Compound; Symmetry; Case; Theory; Remark; Result
Sc4Ge2O; #139; tin substitutional on germanium (Sn_{Ge}), 1 of 10 replaced; DFT (LDA); -; density of states within about 0.4 eV of the Fermi level 0.783 states/eV per atom
TaMo3Se6Te2; #187; -; r2SCAN+D3(BJ); doubtful: the cell's symmetry or starting geometry may have kept it from a lower structure; density of states within about 0.4 eV of the Fermi level 0.261 states/eV per atom
MgY2Zn2Cd2; #12; -; GAM; -; density of states within about 0.4 eV of the Fermi level 0.621 states/eV per atom
Y2Pt8P; Cm; neutral Pt vacancy (site 4 of 5), 33-atom cell; HISS; -; density of states within about 0.4 eV of the Fermi level 0.338 states/eV per atom
Sc3Ru2Pt; #164; -; DFT (PBEsol); -; density of states within about 0.4 eV of the Fermi level 0.415 states/eV per atom
Mg3AuAg2; #164; -; r2SCAN+SOC; -; density of states within about 0.4 eV of the Fermi level 0.258 states/eV per atom
Nb2MoAl12; Cm; -; DFT (PBEsol); -; "density of states within about 0.4 eV of the Fermi level 0.460 states/eV per atom; energy of mixing from MoAl4 and NbAl4 in the Cm structure 6.165 meV/atom"
Pd4In3; #148; silver substitutional on indium (Ag_{In}), 1 of 12 replaced; HSEsol; -; density of states within about 0.4 eV of the Fermi level 0.308 states/eV per atom
Pt3Cu4Pb; #2; -; vdW-DF-cx; -; density of states within about 0.4 eV of the Fermi level 0.348 states/eV per atom
Zr10FeSb5; #5; hafnium substitutional on zirconium (Hf_{Zr}) (6-fold site), 1 of 20 replaced; DFT (r2SCAN); -; "density of states within about 0.4 eV of the Fermi level 0.708 states/eV per atom; spin polarisation near the Fermi level -1.64 %; net spin moment of the cell 4.303 μB; largest spin moment on one atom 2.613 μB"
HfZrTa2Se8; -; two-dimensional crystal; r2SCAN+SOC; -; density of states within about 0.4 eV of the Fermi level 0.398 states/eV per atom
TaNbMo12; R-3; -; r2SCAN+SOC; -; density of states within about 0.4 eV of the Fermi level 0.516 states/eV per atom
HfZrSe3Te; #164; bromine substitutional on selenium (Br_{Se}) (site 1 of 3), 1 of 18 replaced; rVV10; -; density of states within about 0.4 eV of the Fermi level 0.313 states/eV per atom
Mn3Pd12Sb; P4/mmm; neutral Pd vacancy (site 1 of 5), 32-atom cell; DFT (r2SCAN); -; "density of states within about 0.4 eV of the Fermi level 0.652 states/eV per atom; spin polarisation near the Fermi level -11.47 %; net spin moment of the cell 29.21 μB; largest spin moment on one atom 4.332 μB"
YPtSn; #157; tantalum substitutional on yttrium (Ta_{Y}), 1 of 9 replaced; DFT (r2SCAN); -; density of states within about 0.4 eV of the Fermi level 0.311 states/eV per atom
La2FeIn8; P4/mmm; -; DFT (PBEsol); not the ground state; "density of states within about 0.4 eV of the Fermi level 0.627 states/eV per atom; spin polarisation near the Fermi level -31.37 %; largest spin moment on one atom 1.679 μB"
Mg3HfIn4; C2/m; Zn substituting for Mg (next to 4 Hf and 8 In), 1 in 12; DFT (r2SCAN); -; density of states within about 0.4 eV of the Fermi level 0.427 states/eV per atom
Zr2TaSi2; P4/mbm; -; DFT (PBEsol); -; "density of states within about 0.4 eV of the Fermi level 0.471 states/eV per atom; shear modulus (Hill average) 114.7 GPa; Young's modulus (Hill average) 280.4 GPa; elastic constant C11 336.6 GPa; elastic constant C12 88.78 GPa; elastic constant C13 108.8 GPa"
Zr3GeN; #63; oxygen substitutional on nitrogen (O_{N}), 1 of 6 replaced; hybrid DFT (HSE06); -; density of states within about 0.4 eV of the Fermi level 0.335 states/eV per atom
MgPd2Zn; I4/mmm; neutral Zn vacancy, 32-atom cell; HSEsol; -; density of states within about 0.4 eV of the Fermi level 0.206 states/eV per atom
MgPtSn; #189; -; hybrid DFT (HSE06); -; density of states within about 0.4 eV of the Fermi level 0.293 states/eV per atom
iron(II) molybdate; #216; arsenic substitutional on oxygen (As_{O}), 1 of 16 replaced; DFT (r2SCAN); -; "density of states within about 0.4 eV of the Fermi level 0.293 states/eV per atom; spin polarisation near the Fermi level -98.30 %; net spin moment of the cell 17 μB; largest spin moment on one atom 3.519 μB"
Ba2CuO3; #71; tin substitutional on copper (Sn_{Cu}), 1 of 5 replaced; AM05; -; density of states within about 0.4 eV of the Fermi level 0.163 states/eV per atom
BaPd3Ge; Imma; -; r2SCAN+rVV10; -; density of states within about 0.4 eV of the Fermi level 0.396 states/eV per atom
Ag3GaAl2; #59; neutral interstitial hydrogen (H_{i}), calculated in a cell of 24 atoms; mBEEF; -; density of states within about 0.4 eV of the Fermi level 0.219 states/eV per atom
La6AgIn5; Cmmm; -; DFT (PBEsol); -; density of states within about 0.4 eV of the Fermi level 0.897 states/eV per atom
NiSn6Bi; C2/m; -; HISS; -; density of states within about 0.4 eV of the Fermi level 0.370 states/eV per atom
Sc5SiSe3S; #8; -; DFT (PBEsol); -; "density of states within about 0.4 eV of the Fermi level 0.445 states/eV per atom; shear modulus (Hill average) 53.96 GPa; Young's modulus (Hill average) 135.0 GPa; highest zone-centre vibration of the computed cell 369.2 cm⁻¹; energy of mixing from Sc5SiSe4 and Sc5SiS4 in the I4/m structure 6.142 meV/atom; Poisson's ratio (Hill average) 0.251"
Ca2Zn4InGa3; #115; neutral zinc vacancy (V_{Zn}) (site 1 of 3), calculated in a cell of 30 atoms; SG4; -; density of states within about 0.4 eV of the Fermi level 0.375 states/eV per atom
NbWMoS6; P3m1; As substituting for S (site 1 of 6), 1 in 24; r2SCAN+D3(BJ); -; density of states within about 0.4 eV of the Fermi level 0.263 states/eV per atom
Hf5In3; #193; zirconium substitutional on hafnium (Zr_{Hf}) (8-fold site), 1 of 20 replaced; hybrid DFT (HSE06); -; density of states within about 0.4 eV of the Fermi level 0.618 states/eV per atom
La3Co2Sn7; #10; neutral tin-on-cobalt antisite (Sn_{Co}), calculated in a cell of 24 atoms; DFT (LDA); -; density of states within about 0.4 eV of the Fermi level 0.487 states/eV per atom